According to rev-vdW-DF2, the band of the O-H stretch of OH bonded to Si (one mode per cell) at the reacting site after the step O-H* + MoCl5 → O-MoCl4* + HCl on (101) surface of α-cristobalite SiO$_{2}$ with 4.9 Q³ silanols/nm² (1.6 nm² surface cell) (remark: such values missed their lab check in r2SCAN+rVV10; the product may have lower forms) has a harmonic normal-mode frequency of 3685 cm⁻¹.